* Y3Ru2Au (P4/mmm): PBEsol+DMFT largest local d moment surviving at long times in the paramagnet 0.083 μ_B, maximum short-time (τ = 0) d-shell moment 1.454 μ_B, QP mass enhancement 1.083
* Pd-Ni-In compound Pd₂Ni₃In₃ (P6̄2m): PBEsol+DMFT largest local d moment surviving at long times in the paramagnet 0.111 μ_B, maximum short-time (τ = 0) d-shell moment 0.972 μ_B, QP mass enhancement 1.410
* ZrNi₂Si₂ (zirconium nickel silicide) (I4/mmm), at 10 GPa: PBEsol+DMFT largest local d moment surviving at long times in the paramagnet 0.053 μ_B, maximum short-time (τ = 0) d-shell moment 0.958 μ_B, QP mass enhancement 1.134
* Ta₂NbN₃ (tantalum niobium nitride) (P6̄2c): PBEsol+DMFT largest local d moment surviving at long times in the paramagnet 0.083 μ_B, maximum short-time (τ = 0) d-shell moment 1.570 μ_B, QP mass enhancement 1.023
* MgTi₃N (magnesium titanium nitride) (Pm3̄m), on the lattice of MgZr3N: PBEsol+DMFT largest local d moment surviving at long times in the paramagnet 0.326 μ_B, maximum short-time (τ = 0) d-shell moment 1.711 μ_B, QP mass enhancement 1.426
* Rh-Pb compound Rh₅Pb (R32): PBEsol+DMFT largest local d moment surviving at long times in the paramagnet 0.215 μ_B, maximum short-time (τ = 0) d-shell moment 1.289 μ_B, QP mass enhancement 1.273
* CLaNi₂P (Cmcm): PBEsol+DMFT largest local d moment surviving at long times in the paramagnet 0.075 μ_B, maximum short-time (τ = 0) d-shell moment 1.065 μ_B, QP mass enhancement 1.203
* Co-Ni-Ag-Ir compound CoNiAgIr (Pmm2), +1% uniaxial strain along [010]: PBEsol+DMFT largest local d moment surviving at long times in the paramagnet 1.249 μ_B, maximum short-time (τ = 0) d-shell moment 1.784 μ_B, QP mass enhancement 2.705
* Ir₄NiSi₂ (iridium nickel silicide) (R3̄m), +4.5% biaxial strain in the (0001) plane, other dimensions held: PBEsol+DMFT largest local d moment surviving at long times in the paramagnet 0.255 μ_B, maximum short-time (τ = 0) d-shell moment 1.060 μ_B, QP mass enhancement 1.292
* KMnO₂ (potassium manganese oxide) (P2/c): PBEsol+DMFT largest local d moment surviving at long times in the paramagnet 3.906 μ_B, maximum short-time (τ = 0) d-shell moment 3.986 μ_B
* RhZn (Pm-3m): PBEsol+DMFT largest local d moment surviving at long times in the paramagnet 0.082 μ_B, maximum short-time (τ = 0) d-shell moment 1.079 μ_B, QP mass enhancement 1.176
* Ti-Rh-Zn compound TiRh₂Zn (P4/mmm): PBEsol+DMFT largest local d moment surviving at long times in the paramagnet 0.084 μ_B, maximum short-time (τ = 0) d-shell moment 1.532 μ_B, QP mass enhancement 1.118